DFT results

| compound | case | functional | remark | O K-edge onset energy relative to that of the same atom in the defect-free cell [eV] | O K-edge XAS spectral centroid relative to that of the same atom in the absence of the defect [eV] |
|---|---|---|---|---|---|
| amorphous indium gallium zinc oxide with an atomic ratio of In:Ga:Zn = 5:1:6 | O atom (of a hydroxyl; neighbours In at 2.23 Å (which has 6 O), In at 2.30 Å (6 O), In at 2.48 Å (6 O); H at 0.974 Å; 0.97 Å from the defect) at interstitial H (charge +1; as a hydroxyl; nearest metals In at 2.6 Å, Zn at 2.7 Å, In at 2.8 Å, In at 2.8 Å and Ga at 2.9 Å) | r²SCAN with a full core hole | such values missed their lab check; a learned potential made the glass | 2.02 | 0.84 |